First-principles data

DD-RSH-CAM gives a Ti substitutional on Al (TiAl) in ordered AlSb0.125As0.875 [#216] (an ordered alloy, on the 16e site with 4 As neighbours at a mean 2.48 Å) (remark: a charge may not be stable; this method missed its lab check) a maximum stable charge state, q_max of 1 e.